DFT results

compound; symmetry; case; method; remark; result
IrNi₄Zn₅; P4/mmm, #123; -; DFT (LDA); -; computed band gap 0.00 eV
Ta₃Ag₂; -; (110) slab, about 7 Å thick, with gold in place of the outermost silver; DFT-r2SCAN; -; work function 4.74 eV
ordered Mg₀.₅Cd₀.₅S₀.₇₅Te₀.₂₅; R3m, #160; (112̄0) slab, 10.5 Å slab; r²SCAN+rVV10; -; computed band gap 1.92 eV
LiAcSbH; P3m1, #156; neutral Ac monovacancy, 32-atom simulation cell; BEEF-vdW; doubtful: the moment doesn't fit the electron count, so bands are partly filled on this k-mesh; "net spin moment of the cell 0.524 μB; largest spin moment on one atom 0.065 μB"
RuAl₆; Cmcm, #63; Ag at the Al position (site 3 of 3), site fraction 1/24; BEEF-vdW; -; density of states within about 0.4 eV of the Fermi level 0.278 states/eV per atom
CaAuIn; Pnma, #62; (100) slab, 3.6 Å slab; PET-OMAD-S (machine-learned potential); -; surface energy 0.76 J/m2
Ti₂AlN MAX phase; -; (101̄0) slab, 12.8 Å slab; MACE-MPA-0 (machine-learned potential); -; surface energy 2.46 J/m2
InAlI4; P21/m; neutral I vacancy (site 1 of 6), 24-atom cell, from the pure elements; MACE-MPA-0 (machine-learned potential); doubtful: it includes the strain energy of another functional's geometry; defect formation energy 2.22 eV
Co₆ZrSi₄; P6̄m2, #187; neutral Si monovacancy (9-fold site), 33 atoms per supercell, pure elements as reference; BLYP; doubtful: it includes the strain energy of another functional's geometry; defect formation energy 2.46 eV
Cr₃CN; Cmcm, #63; -; AM05; -; density of states within about 0.4 eV of the Fermi level 0.845 states/eV per atom
Ni₂AuCu; P4mm, #99; (110) slab, 3.8 Å slab; DFT-r2SCAN; -; "density of states within about 0.2 eV of the Fermi level 0.653 states/eV per atom; spin polarisation near the Fermi level -43.40 %; largest spin moment on one atom 0.718 μB"
Zr2Si; I4/mcm; Nb substituting for Zr, 1 in 16; rVV10; -; density of states within about 0.4 eV of the Fermi level 0.565 states/eV per atom
Sr₂Ca₂SbBiO; I4mm, #107; -; DFT-r2SCAN; -; "lattice constant a 4.811 Å; lattice constant c 17.09 Å; density 5.056 g/cm³; mean distance to the nearest neighbour 2.784 Å; shortest distance between two atoms 2.406 Å"
ScInZnSe3; P21/m; -; DFT (LDA); -; "computed widest gap near the Fermi level 0.867 eV; computed gap between filled and empty levels 0.867 eV"
SnZnSSe; P3m1, #156; 2D sheet, thickness of 2 layers; TASK; doubtful; ionization energy 5.13 eV
Ga₆P₅Sb; Cm, #8; (010) slab, 11.7 Å slab; DFT-HSE06; -; "mean distance to the nearest neighbour 2.325 Å; distance between the film's outermost nuclei 10.34 Å; shortest distance between two atoms 2.217 Å"
Fe3Si4; C2/m; (010) surface, 9.0 Å film; DFT-HSE06; doubtful: it includes the strain energy of another functional's geometry; surface energy 1.64 J/m2
Pt₂SeSO₈; Amm2, #38; -; DFT-PBEsol; -; volume 11.7 Å³/atom
MnRh₆In₅; Cmmm, #65; -; BEEF-vdW; -; net moment 0.38 μB/atom
ZrMoN₂; Pnma, #62; -; DFT-PBEsol; without LO-TO splitting; top optical phonon 678 cm-1
HfZr2S2Te4; Cm; -; r²SCAN+D3(BJ); -; "density 6.056 g/cm³; mean distance to the nearest neighbour 2.700 Å; lattice constant a 14.79 Å; lattice constant b 3.863 Å; lattice constant c 9.417 Å; β of the conventional cell 107.6 °"
r-TiAl₂; -; Mo at the Al position (next to 8 Al and 4 Ti), site fraction 1/16; HSEsol; -; density of states within about 0.4 eV of the Fermi level 0.363 states/eV per atom
Ag₆AsPO₆; R3, #146; -; MACE-MPA-0 (machine-learned potential); -; "transverse speed of sound in a polycrystal 1.536 km/s; elastic Debye temperature 212.5 K"
Sc₃RhCu₂; -; (101̄0) slab, ~8 Å slab cut parallel to the {211} planes of the cubic parent structure; HISS+SOC; -; density of states within about 0.2 eV of the Fermi level 0.609 states/eV per atom